{"formula": "(N2)_i in low-density a-InGaZnO4 (ρ = 5.24 g cm⁻³)", "case": "vs. gas-phase N2, Fermi level set to the CB edge, site by a void, relaxed structure for q = 0: N2 molecule, zero metal coordination on each N", "xc": "r2SCAN", "remark": "a learned potential made the glass; not checked against measurements; without dispersion; one site in one model", "charged-state formation energy (q = 0) [eV]": 0.15}